Computed values

Compound	Symmetry	Theory	Effective density of states in the valence band at room temperature [cm⁻³]	ΔE to next VB (same spin) [eV]	Depth of the opposite-spin valence-band top below the VBM [eV]
NaIn2NpCl6	C2/m	r2SCAN+rVV10	1.2e+21	0.00	1.64
Na$_3$PaPu$_3$Se$_8$	#166	r2SCAN+rVV10	5e+20	0.60	1.86